| Formula | Space group | System | Theory | Remark | Result |
|---|---|---|---|---|---|
| C2H3CuN4S | P21/c | holes | r²SCAN+SOC | The holes are so heavy that they may hop rather than move in bands, which the calculation assumes | Seebeck coefficient at 300 K and a carrier concentration of 1e+18 cm⁻³ 801 μV K⁻¹; Seebeck coefficient at 300 K and a carrier concentration of 1e+19 cm⁻³ 602 μV K⁻¹; Seebeck coefficient at 300 K and a carrier concentration of 1e+20 cm⁻³ 404 μV K⁻¹; Seebeck coefficient at 300 K and a carrier concentration of 1e+21 cm⁻³ 202 μV K⁻¹ |
| orthorhombic DyMoB4 | Pbam | holes | r²SCAN+SOC | The undoped crystal's own electrons and holes change the coefficient by 10 μV/K or more up to 10¹⁸ per cm³ at 300 K, up to 10¹⁹ at 600 K and up to 10²⁰ at 900 K, and the second set's often at heavier doping and lower temperature too. Those values, of which some even have their sign reversed, hang on the gap, and on giving electrons and holes the same relaxation time. r2SCAN usually makes a gap too narrow. In the DFT code and without spin-orbit coupling, HSE06 gives these bands a gap of 0.49 eV | maximum S²σ/τ at 300 K 17 ×10¹⁰ W/(m K² s); maximum S²σ/τ at 600 K 29 ×10¹⁰ W/(m K² s); maximum S²σ/τ at 900 K 39 ×10¹⁰ W/(m K² s) |
| monoclinic Sr2Pt(OH)8 | P2_1/c | - | DFT (r2SCAN) | - | rms atomic displacement of strontium per Cartesian direction at 0 K 0.042 Å; rms atomic displacement of platinum per Cartesian direction at 0 K 0.029 Å; rms atomic displacement of oxygen per Cartesian direction at 0 K 0.064 Å; rms atomic displacement of hydrogen per Cartesian direction at 0 K 0.136 Å |
| tetragonal Zr2Ni2GaSb | I-42d | - | HSE06+SOC | - | intrinsic σ/τ at 600 K 0.015 ×10¹⁸ per Ω m s; intrinsic σ/τ at 900 K 0.29 ×10¹⁸ per Ω m s |